First-principles data

HSE06 hybrid DFT run on corundum (Al2O3), Ge–N complex (Ge_Al–N_O), charge +1, spin 1/2, about C1 symmetry, nucleus: Ge with 1 N at 1.85 Å and 5 O at 1.85 to 1.99 Å, part of the defect, 1.85 Å from the atom with the most spin finished: ⁷³Ge NQCC (eQV_zz/h) = 34.8 MHz, EFG asymmetry (V_xx − V_yy)/V_zz = 0.35, local spin population from Voronoi analysis = -0.003 electrons, s-projected spin magnetization within the atom's PAW sphere = -0.006 electrons, site-projected net spin of p character (PAW sphere) = -0.009 electrons, d-orbital spin population in the atom's PAW sphere = 0.004 electrons
PBEsol on HSE06 geometries run on rutile GeO2 (space group P42/mnm), Ga on Ge's site next to Si on Ge's site, charge 0, spin 1/2, about Cs symmetry, nucleus: Ge with 6 O at 1.88 to 1.93 Å, 4.29 Å from the atom with the most spin finished: ⁷³Ge NQCC (eQV_zz/h) = 13.2 MHz, local spin population from Voronoi analysis = -0.001 electrons
HSE06 hybrid DFT run on wurtzite AlN (space group P6_3mc), Ge–Li complex (Ge_Al–Li_Al), charge +1, spin 1, about C1 symmetry, nucleus: Ge with 4 N at 1.82 to 1.89 Å, part of the defect, 5.01 Å from the atom with the most spin (remark: the ground state is unsure) finished: ⁷³Ge NQCC (eQV_zz/h) = 23.6 MHz, EFG asymmetry (V_xx − V_yy)/V_zz = 0.47, local spin population from Voronoi analysis = 0.000 electrons
PBEsol on HSE06 geometries run on diamond (C), Ge–Mg complex (Ge_C–Mg_C), charge -1, spin 1/2, about Cs symmetry, nucleus: Ge with 4 C at 1.86 to 2.01 Å and 1 Mg at 2.25 Å, part of the defect, 2.01 Å from the atom with the most spin finished: ⁷³Ge NQCC (eQV_zz/h) = -36.1 MHz, local spin population from Voronoi analysis = 0.015 electrons